Calculated properties

tetragonal LiLaVO4 [#129], (100) surface plane, film thickness 3.8 Å
functional: DFT-PBE
average DOS within approximately ±0.2 eV of the Fermi level: 0.343 states/eV per atom
maximum local spin moment: 0.673 μB